Simulation summary

1. monoclinic HfO2 (P21/c), Co on Hf's site, charge -1, spin 2, about C1 symmetry, nucleus: O with 1 Co at 2.02 Å and 2 Hf at 2.02 to 2.03 Å, 2.02 Å from the atom with the most spin: PBEsol on HSE06 geometries Fermi contact hyperfine coupling a_iso of ¹⁷O -13.6 MHz, oxygen-17 anisotropic hyperfine constant b, defined by A∥ = a + 2b -5.60 MHz, ¹⁷O C_Q -1.89 MHz, net spin within the atom's Voronoi cell 0.164 electrons